Computed values

r²SCAN run on ordered WS1.2Se0.8 in #8, two-dimensional crystal, 1 layer finished: theoretical smallest direct gap = 1.940 eV
PBE+D3(BJ) run on NbSSe in P63mc, sheet, 2 layers finished: density of states within about 0.2 eV of the Fermi level = 0.901 states/eV per atom